{"compound": "In2Ga2STe5", "space_group": "Cm, No. 8", "method": "hybrid DFT (HSE06)", "minimum interatomic distance [Å]": 2.516}
{"compound": "K2NiCl5", "space_group": "I4mm, No. 107", "method": "DFT (LDA)", "net spin moment [μB per atom]": 0.1}
{"compound": "PtNi2Ge4", "space_group": "R-3m, No. 166", "method": "DFT (r2SCAN)", "formation enthalpy [eV per atom]": -0.3}
{"compound": "GeSiCSn", "space_group": "Pmm2", "system": "(100) surface, 5.4 Å film", "method": "DFT (r2SCAN)", "average nearest-neighbor distance [Å]": 2.079, "geometric slab thickness excluding atomic radii [Å]": 4.663, "minimum interatomic distance [Å]": 1.398}
{"compound": "SrMgPt2Si2", "space_group": "P-3m1, No. 164", "system": "(11-20)-oriented surface, 8.5 Å thick layer", "method": "DFT (PBEsol)", "work function φ [eV]": 3.9}
{"compound": "CaIr2SiGe", "space_group": "P4/nmm, No. 129", "system": "neutral Ca vacancy, 30-atom simulation cell, with respect to the elemental phases", "method": "DFT (PBEsol)", "E_f [eV]": 3.5}
{"compound": "FeCo5Pd", "space_group": "R3m, No. 160", "system": "(11-20)-oriented surface, 5.1 Å thick layer", "method": "MACE-MPA-0 (machine-learned potential)", "surface energy γ [J/m2]": 2.1}
{"compound": "Au2SnBi", "space_group": "Pmmn", "method": "HISS", "computed band gap Eg [eV]": 0.0}